First-principles data

[GGA-PBE] Pr3Zn11 in Immm: ΔH_f = -0.33 eV per atom